Sr2ScO3F in P4/nmm, no. 129 by SOGGA (remark: doubtful: it includes the strain energy of another functional's geometry) => formation energy -3.30 eV/atom
Y2ZnAl in P4/mmm, no. 123 by r2SCAN+SOC (remark: doubtful: it includes the strain energy of another functional's geometry) => formation energy -0.45 eV/atom
Fe5PtPd3Ni in P4mm, no. 99 by r2SCAN meta-GGA => formation energy -0.15 eV/atom
TaGe2 in P6222 by GGA-PBEsol => formation energy -0.33 eV/atom
Ir4CuAuZn6 in C2/m, no. 12 by r2SCAN meta-GGA => formation energy -0.22 eV/atom
MnFe8Co3Ni4 in P4mm, no. 99 by PET-OMat-S (machine-learned potential) => formation energy 0.00 eV/atom
AuAg5Zn6 in C2/m, no. 12 by GGA-PBEsol => formation energy -0.10 eV/atom
Mg2SeTe in P4/mmm, no. 123 by mBEEF => formation energy -1.05 eV/atom
Y2TaNbN4O2 in C2, no. 5 by DFT-LDA (remark: doubtful: it includes the strain energy of another functional's geometry) => formation energy -2.26 eV/atom
AsNbO4 in P-1, no. 2, free-standing 2D crystal, 1-layer by r2SCAN+D3(BJ) => formation energy -2.14 eV/atom
Ag8Cu in R-3 by r2SCAN+SOC (remark: doubtful: it includes the strain energy of another functional's geometry) => formation energy 0.04 eV/atom
VW2Si6 in C222, no. 21 by PET-OMAD-S (machine-learned potential) => formation energy -0.46 eV/atom